Crystal, Case, Theory, Remark, Result
uncovered Mo(110) vs. NH₂/NH-terminated amorphous Si₃N₄ (4.3 and 4.3 per nm² respectively), "initial uptake of bis(tert-butylimido)bis(dimethylamido)molybdenum after the inhibitor ethanol (100 Pa; a layer with a one-molecule gap in each cell wherever it stays), precursor at 10 Pa", transition-state theory on rev-vdW-DF2//r2SCAN+rVV10 (no better than guessing on published processes), "this method missed its lab check on sticking probabilities; first steps on ideal surfaces, not a film's selectivity; one patch of a glass that a learned potential made; the slab has a lower form; this approach missed its lab check on selectivity; uptake on Mo(110) is rough; uptake on Si3N4 is rough", log10 of the uptake rate ratio of Mo(110) to Si₃N₄ at 150 °C -26.1; log10 of the uptake rate ratio of Mo(110) to Si₃N₄ at 250 °C -21.6; log10 of the uptake rate ratio of Mo(110) to Si₃N₄ at 350 °C -18.7
hydroxylated m-ZrO₂(1̄11) surface (4.5 bridging OH/nm²), "tetrakis(dimethylamido)hafnium adsorbed on a full inhibitor layer of butylphosphonic acid (bound by BuPO3H2 + OH* → PC4H10O3* + H2O; 4.5 per nm²), less one molecule per cell,, 1.33 nm² cell", HSE06-D3(BJ)//r2SCAN+rVV10, not checked against measurements; the reference layer relaxed to a lower form, "adsorption energy for molecular (undissociated) adsorption, negative if favorable -0.90 eV"